Simulation summary

Within DFT (PBEsol), anti-CdCl2-type caesium oxide in R-3m, rhombohedral ((0001)-plane biaxial strain: -2.25%) is found to have a CBM effective mass of 0.36 mₑ. hafnium silicate in Cmmm, orthorhombic (at 6 GPa) was studied in PW91, where its CBM effective mass equals 0.54 mₑ. Within DFT (PBE), silica in Pna2_1, orthorhombic (ε_[001] = -3%, uniaxial) is found to have a CBM effective mass of 0.54 mₑ. Experimentally, SiO2 (amorphous) has an electron mass of 0.5 m_e (film, tunnelling effective mass, thermally grown thin oxide, Fowler-Nordheim tunnelling). Ge2HfN4 in Pm, monoclinic was studied in DFT (PBEsol), where its CBM effective mass equals 0.30 mₑ. Within DFT (PBEsol), ZrTi5N4O6 in Cm, monoclinic is found to have a CBM effective mass of 1.21 mₑ. Tl2SrPbI6 in C2/m, monoclinic (ε_biax = -4.5% in the (001) plane, all other strains zero) was studied in r2SCAN meta-GGA, where its CBM effective mass equals 0.35 mₑ. Within DFT (PBEsol), InGa2P3 in Cm, monoclinic is found to have a CBM effective mass of 0.18 mₑ. Lu3CuS3Te2 in P-62m, hexagonal ((10-10)-plane biaxial strain: -1.5%) was studied in PBEsol+D3 (remark: doubtful), where its CBM effective mass equals 0.60 mₑ. CdPbSTe in R3m was studied in DFT-LDA, where its CBM effective mass equals 0.15 mₑ. NaReS4 in I4_1/amd, tetragonal was studied in DFT (PBE), where its CBM effective mass equals 0.69 mₑ. Within revPBE+D3(BJ)-ATM, scandium arsenate in I-4, tetragonal is found to have a CBM effective mass of 1.60 mₑ. Within DFT (PBE), InGa2Al2As5 in Cm, monoclinic (ε_[010] = +1%, uniaxial) is found to have a CBM effective mass of 0.04 mₑ. cubic calcium stannate was studied in DFT (PBE), where its CBM effective mass equals 0.23 mₑ. Within DFT-LDA, KSrHfBiO6 in F-43m, cubic (remark: doubtful) is found to have a CBM effective mass of 0.36 mₑ. magnesium oxide in R-3m, rhombohedral ((0001)-plane biaxial strain: +1.5%) was studied in DFT (PBEsol), where its CBM effective mass equals 0.38 mₑ. Within r2SCAN meta-GGA, NaNbN2 in R-3m, rhombohedral (ε_biax = +3% in the (0001) plane, all other strains zero) is found to have a CBM effective mass of 0.75 mₑ. GaAl5P6 in P3m1, trigonal was studied in r2SCAN meta-GGA, where its CBM effective mass equals 0.33 mₑ. Within PBEsol+D3, K4Na4SiGe3As8 in C2 (-3.6% biaxial strain in the (001) plane, other dimensions held) is found to have a CBM effective mass of 1.06 mₑ. HZO in Pc, monoclinic ((100)-plane biaxial strain: -1%) was studied in DFT (PBEsol), where its CBM effective mass equals 1.64 mₑ. Within DFT (PBE), indium phosphide ((001)-plane biaxial strain: -1.2%) is found to have a CBM effective mass of 0.06 mₑ. As measured, unstrained InP (zincblende, F-43m) has an electron mass of 0.077 m_e (300 K). Within DFT (PBEsol), CLLC in Fm-3m, cubic (using the Cs2LiYCl6 cell parameters) (remark: doubtful) is found to have a CBM effective mass of 2.34 mₑ. cubic perovskite cesium magnesium fluoride (using the RbMgF3 cell parameters) was studied in DFT-LDA, where its CBM effective mass equals 0.42 mₑ. Within DFT (PBEsol), a sheet of In5SbSe9 (on the lattice of Bi5SbSe9) is found to have a CBM effective mass of 0.36 mₑ. Within PBE+D3, CdZn3O4 in Cm, monoclinic ((100)-plane biaxial strain: -2%) is found to have a CBM effective mass of 0.08 mₑ. Within DFT-LDA, AgLiS in Cmcm, orthorhombic is found to have a CBM effective mass of 0.34 mₑ. Within r2SCAN meta-GGA, Al2AsSb in P-4m2, tetragonal is found to have a CBM effective mass of 0.18 mₑ. Within DFT (PBEsol), marcasite ruthenium diphosphide is found to have a CBM effective mass of 0.66 mₑ. Ba2Sb2O5 in P2_1/c, monoclinic ((001)-plane biaxial strain: +1%) was studied in r2SCAN meta-GGA, where its CBM effective mass equals 0.56 mₑ. Within r2SCAN meta-GGA, ZrSi3O8 in P2/m is found to have a CBM effective mass of 0.91 mₑ. h-boron nitride (+1.5% shear, axes [11-20] and [1-100]) was studied in non-SCC DFTB+LJ (tight binding), where its CBM effective mass equals 0.57 mₑ. gallium phosphide in R-3m, rhombohedral (ε_biax = +1% in the (11-20) plane, all other strains zero) was studied in PBE+D4 (remark: doubtful), where its CBM effective mass equals 0.26 mₑ. Measurements on GaP (F-43m) find an electron mass of 0.25 m_e (n-type, cyclotron mass, B along [100], pulsed-field cyclotron resonance). Zn2Ga2O5 in P6_3/mmc, hexagonal was studied in DFT (PBE), where its CBM effective mass equals 0.18 mₑ.